Computed values

- cubic sodium chloride (Fm-3m, #225), tensile loading in the [111] direction, uniaxial stress state: DFT-r2SCAN (remark: on a k-mesh that may miss the band edges) calculated E_g at 0% strain in tension 6.02 eV, calculated E_g at 1% strain in tension 5.98 eV, calculated E_g at 2.5% strain in tension 5.92 eV, calculated E_g at 5% strain in tension 5.80 eV, calculated E_g at 7.5% strain in tension 5.66 eV, calculated E_g at 10% strain in tension 5.52 eV
- AlN (F-43m), in tension along [100], other stresses relaxed: DFT-r2SCAN (remark: on a k-mesh that may miss the band edges; past the first instability in r2SCAN) calculated E_g at 22.5% strain in tension 2.39 eV, calculated E_g at 25% strain in tension 1.99 eV, calculated E_g at 27.5% strain in tension 1.57 eV, calculated E_g at 30% strain in tension 1.15 eV, calculated E_g at 32.5% strain in tension 0.73 eV, calculated E_g at 35% strain in tension 0.31 eV
- InAs (F-43m), under a constant hydrostatic pressure of 4 GPa, in tension along [111], other stresses relaxed, stress and strain counted from the hydrostatic state: HSE06 on r²SCAN geometries (remark: on a coarse k-mesh that may miss the band edges) energy gap E_g at the strain of maximum r2SCAN stress 0.00 eV
- cubic aluminum arsenide (F-43m, #216), tensile loading in the [221] direction, uniaxial stress state: DFT-r2SCAN (remark: on a k-mesh that may miss the band edges) calculated E_g at 12.5% strain in tension 0.80 eV, calculated E_g at 15% strain in tension 0.64 eV, calculated E_g at 17.5% strain in tension 0.52 eV, calculated E_g at 20% strain in tension 0.46 eV, calculated E_g at 22.5% strain in tension 0.47 eV
- germanium (Fd-3m, #227), ordered Ga-for-Ge substitution (1 per 16 Ge sites), Ge15Ga (R3m), uncharged cell, stretched in the [111] direction with all other strains free to relax: HSE06 on r²SCAN geometries (remark: on a coarse k-mesh that may miss the band edges) E_LUMO − E_HOMO at the r²SCAN σ_max (0 in case of carrier doping by the impurity) 0.00 eV